First-principles data

compound; system; functional; remark; result
amorphous SiC:H with a hydrogen content of 42 at.% (simulation cell Si40C44H60); reaction Si-C + HBr → Si-Br + H-C of one molecule with one Si-C bond, at one typical 1.88 Å bond of the attacked SiC4 unit, leaving-group C attached to 2 H and 2 Si, its other bonds at 107°, 108° and 111° to this one; r2SCAN on r2SCAN+rVV10 geometries; "the same calculation in r2SCAN+rVV10 missed its lab check on reaction energies; the glass is a bond-switching model"; reaction energy (from the free gas and the empty glass, negative if favourable) 1.73 eV
H-covered Si0.5Ge0.5(100) surface (2×1, 1 H on each dimer atom); etch step (*Ge)2(*SiH)Ge• + Cl2(g) → (*Ge)2(*SiH)GeCl + Cl(g) (the dangling bond taking Cl from Cl2), 1.22 nm² surface cell; HSE06-D3(BJ)//r2SCAN+rVV10 with a ωB97M-V cluster correction; "not checked against measurements; one random arrangement of the alloy; other bonds change too; without the halogen atom's spin-orbit coupling"; "reaction energy (from the separated reactants to the separated products) -1.23 eV; reaction energy (from the separated reactants to the adsorbed products, before desorption) -2.84 eV"
OH-functionalized amorphous InGaZnO4 (6.9 groups/nm²); "reaction O-H* + O-TiCl3* → (O)2TiCl2* + HCl (later ligand exchange; following O-H* + TiCl4 → O-TiCl3* + HCl; the grafted Ti is bonded to one O and one OH of the surface), 1.16 nm² supercell"; HSE06-D3(BJ)//r2SCAN+rVV10; "not checked against measurements; one patch of a glass that a learned potential made"; "reaction energy (to the separated products) 0.77 eV; reaction energy (to the adsorbed products, before desorption) 0.35 eV; desorption energy of the gaseous product 0.41 eV"
the reaction Ni(iPr-amd)* → Ni* + iPr-amd* on Ni/Si-terminated NiSi(010) (axes b < a < c); iPr-amd: N,N'-diisopropylacetamidinate; r2SCAN+rVV10//rev-vdW-DF2; this method puts whole depositions too far uphill; reaction energy (each species adsorbed separately) -0.13 eV
dissociation step *Al(C2H5)2 → *Al(C2H5) + *C2H5 on the (110) facet of RuAl terminated by both Al and Ru; -; rev-vdW-DF2; this method puts whole depositions too far uphill; reaction energy (each species adsorbed separately) -0.35 eV
SiCl2I2* → SiClI2* + Cl* elementary reaction on Si-terminated ZrSi2 ((021) facet, axes c < a < b); -; RPBE//rev-vdW-DF2; not checked against measurements; reaction energy (each species adsorbed separately) -1.33 eV
H-terminated Si(100)-(2×1), one H per dimer atom; "etch step (*Si)SiBr3 + Br(g) → *Si• + SiBr4(g) (Br• breaking the last Si-Si back bond; once the site has reacted with 2 HBr), 1.18 nm² surface cell"; RPBE//r2SCAN+rVV10; "not checked against measurements; the path was followed in a higher electronic state; without the halogen atom's spin-orbit coupling"; reaction energy (from the separated reactants to the adsorbed products, before desorption) -2.30 eV
bond-breaking step CH3CH2I* → C2H5* + iodine adatom on iridium (111) with a preadsorbed CH2CHCH2 density of 2.9 nm⁻²; surface cell area 1.03 nm²; RPBE//rev-vdW-DF2; not checked against measurements; reaction energy (each species adsorbed separately) -0.76 eV
the reaction N2* → 2 N* on Al-terminated NiAl(100); -; optB88-vdW//rev-vdW-DF2; not checked against measurements; reaction energy (each species adsorbed separately) -2.07 eV
bond scission Rh(PF3)2* → Rh(PF3)* + PF3* on Si-terminated MnP-structure RhSi(011) (b < a < c) bearing 12.6 Si per nm²; surface cell area 1.58 nm²; optB88-vdW//rev-vdW-DF2; "this method puts whole depositions too far uphill; the search may have missed a lower arrangement of the layer"; reaction energy (each species adsorbed separately) 0.01 eV
formation of adsorbed cyclic cyclo[CH(O)CHCHCHCHCH] and W from adsorbed W(C6H6) and O on W(110); -; rev-vdW-DF2; "this method puts whole depositions too far uphill; an adsorbate's ring lies on the surface, and has nearly left its metal"; reaction energy (each species adsorbed separately) 1.80 eV
surface reaction H2O(ads) → OH(ads) + H(ads) on Cp-covered Rh(111) (1.9 Cp nm⁻²); surface cell area 1.57 nm²; RPBE//rev-vdW-DF2; not checked against measurements; reaction energy (each species adsorbed separately) 0.28 eV
reaction Si3H8* → SiH3SiH2* + SiH3* on Co/Si-terminated CoSi(100) precovered with 2.6 acac per nm²; 1.56 nm² cell, acac: acetylacetonate; r2SCAN+rVV10//rev-vdW-DF2; "not checked against measurements; an adsorbate has partly split; it may split as it lands; the slab's lower magnetic state isn't used"; reaction energy (each species adsorbed separately) 0.39 eV
bond-breaking step N2O* → NO* + nitrogen adatom on molybdenum (110) with a preadsorbed CH2CHCHCH2 density of 1.8 nm⁻²; surface cell area 1.12 nm²; RPBE//rev-vdW-DF2; "not checked against measurements; the layer rearranges into a higher form than its reference, and a lower one may exist; an adsorbed state may be short-lived; it may split as it lands; the layer rearranges into a lower form than its reference; the layer has a lower arrangement that the search missed"; reaction energy (each species adsorbed separately) -2.21 eV
reaction Hf(MeCp)2(NH)* → Hf(MeCp)2* + NH* on Hf/N-terminated HfN(100); -; optB88-vdW//rev-vdW-DF2; "this method puts whole depositions too far uphill; an adsorbate's ring lies on the surface, and has nearly left its metal"; reaction energy (each species adsorbed separately) 1.68 eV
reaction Sc(Me-amd)Cp2* + H* → ScCp2* + HMe-amd* on Sc/Si-terminated ScSi(010) (axes c < a < b); HMe-amd: N,N'-dimethylacetamidine, Me-amd: N,N'-dimethylacetamidinate; optB88-vdW//rev-vdW-DF2; "this method puts whole depositions too far uphill; an adsorbate's ring lies on the surface, and has nearly left its metal"; reaction energy (each species adsorbed separately) 1.23 eV
dissociation of adsorbed CH3NHCH into adsorbed CH3NHC and H on the Co/Si-terminated CoSi2(110) surface; -; RPBE//rev-vdW-DF2; not checked against measurements; reaction energy (each species adsorbed separately) 0.37 eV
hydroxylated hexagonal La2O3(0001) surface with 10.0 OH/nm²; "reaction O-H* + O-Ti(NMe2)3* → (O)2Ti(NMe2)2* + HNMe2 (later ligand exchange; following O-H* + Ti(NMe2)4 → O-Ti(NMe2)3* + HNMe2; the grafted Ti is bonded to one O and one OH of the surface), 1.20 nm² surface cell"; RPBE//r2SCAN+rVV10; "not checked against measurements; other bonds change too"; reaction energy (to the separated products) -1.12 eV
reaction Si(CH3)2(OCH(CH2N(CH3)2)(CH3))* → dmap* + Si(CH3)2* on Ni(111); dmap: 1-dimethylamino-2-propoxide; rev-vdW-DF2; not checked against measurements; reaction energy (each species adsorbed separately) 0.14 eV
pristine CaO(100) surface; ligand transfer O* + Hhfac → O-H* + hfac*, which hands hfac to a top Ca atom (originally bonded to 5 O), 1.37 nm² surface cell; r2SCAN+rVV10; not checked against measurements; reaction energy (from the separated reactants to the product) -3.14 eV
reaction Mo(cyclo[CCHCHCHCH])* → Mo* + cyclo[CCHCHCHCH]* on Mo/N-terminated β-Mo2N(001); -; r2SCAN+rVV10//rev-vdW-DF2; this method puts whole depositions too far uphill; reaction energy (each species adsorbed separately) 0.79 eV
Cl elimination from adsorbed SiH3Cl to adsorbed SiH3 on Si-terminated IrSi(011) (lattice axes b < a < c) carrying 5.1 F/nm²; surface cell area 1.57 nm²; rev-vdW-DF2; "not checked against measurements; it may split as it lands"; reaction energy (each species adsorbed separately) -0.81 eV
amorphous SiBCN with 8 at.% H (Si28B24N54C8H10 model); reaction Si-N + HBr → Si-Br + H-N of one molecule with one Si-N bond, minimum from a search over such bonds; PBE0-D3(BJ) on r2SCAN+rVV10 geometries; "the same calculation in r2SCAN+rVV10 missed its lab check on reaction energies; the glass is a bond-switching model; this glass's gap and easiest reactions may be those of defects"; reaction energy (from the free gas and the empty glass, negative if favourable) -1.54 eV
unpassivated Co(0001) surface; "reaction TiCl2* → TiCl* + Cl* (further dissociation; following TiCl4 → TiCl3* + Cl* and then TiCl3* → TiCl2* + Cl*; the grafted Ti is bonded to four Co of the surface), 0.84 nm² surface cell"; r2SCAN+rVV10; not checked against measurements; reaction energy 0.62 eV
CH3NC(CH2)N* → CH3NC(CH)N* + H* on θ-CuAl2(101) (Al/Cu-terminated); -; optB88-vdW//rev-vdW-DF2; not checked against measurements; reaction energy (each species adsorbed separately) -0.10 eV
Ta2O5 (amorphous); reaction Ta-O + HBr → Ta-Br + H-O of one molecule with one Ta-O bond, for one representative 1.81 Å Ta–O bond, attacked Ta coordinated by 5 O, leaving O by 2 Ta, Ta–O–Ta angle 141°; PBE0-D3(BJ) on r2SCAN+rVV10 geometries; "the same calculation in r2SCAN+rVV10 missed its lab check on reaction energies; a learned potential made the glass; other bonds change too; the search is unsure in glasses with a metal; the molecule splits at another bond first; the attacked bond doesn't fully break; the search may have missed a lower form"; reaction energy (from the free gas and the empty glass, negative if favourable) 1.18 eV
LiF(100) slab; ligand transfer F* + B(CH3)3 → CH3* + BF(CH3)2, which hands CH3 to a top Li atom (originally bonded to 5 F), 1.18 nm² surface cell; r2SCAN+rVV10; "not checked against measurements; the ligand ends on another atom"; reaction energy (from the separated reactants to the separated products) 2.01 eV
the reaction CH2NH2* → CH2NH* + H* on Si-terminated Mo5Si3(110); -; r2SCAN+rVV10//rev-vdW-DF2; not checked against measurements; reaction energy (each species adsorbed separately) -0.76 eV
Si3H8* → SiH3SiH2* + SiH3* on Si-precovered (14.4 nm⁻²) Ru/Si-terminated CsCl-type RuSi(110); surface cell area 0.97 nm²; RPBE//rev-vdW-DF2; "not checked against measurements; the surface itself rearranges"; reaction energy (each species adsorbed separately) -0.64 eV
reaction Al(CH3)3* + ZrCl4* → Al(CH3)3Cl* + ZrCl3* on D0₂₃-structured ZrAl3(110) with Al termination; -; rev-vdW-DF2; this method puts whole depositions too far uphill; reaction energy (each species adsorbed separately) 1.17 eV
F-terminated β-Ga2O3(010) (11.6 F/nm²); ligand transfer F* + GeCl4 → Cl* + GeFCl3, which hands Cl to a top Ga atom (originally bonded to 3 F and 2 O), 1.37 nm² surface cell; RPBE//r2SCAN+rVV10; "not checked against measurements; the ligand ends on another atom; the surface is metastable, as it has a lower form"; reaction energy (from the most strongly bound state found to the separated products) -0.39 eV
a-Si3N4 (4.3 F nm⁻², 4.3 NH nm⁻²); etch step (*N)3SiF + CH3F(g) → (*N)2SiF2 + *N(CH3) (CH3F breaking the Si-N back bond), Si site, starting coordination 1 F (1.58 Å) + 3 N (1.73, 1.77, 1.80 Å), rupture of the 1.80 Å bond, lateral cell area 1.16 nm²; HSE06-D3(BJ)//r2SCAN+rVV10; "not checked against measurements; its edge-sharing tetrahedra may be unusually reactive; one patch of a glass that a learned potential made; one site of one small amorphous model; the surface is metastable, as it has a lower form"; reaction energy (from the separated reactants to the product) -1.11 eV